{"compound": "rhombohedral Ti5C4O", "space_group": "#166", "method": "r²SCAN", "optical absorption per unit volume of a small spherical particle in water between 400 and 700 nm [μm²/μm³]": 12, "optical absorption per unit volume of a small spherical particle in water between 700 and 1350 nm [μm²/μm³]": 9.9}
{"compound": "monoclinic Bi3GaIn4", "space_group": "#12", "method": "r²SCAN+rVV10", "hyperbolic window width [eV]": 0.00, "average interband contribution to Im(ε) in the 800–2500 nm range": 85}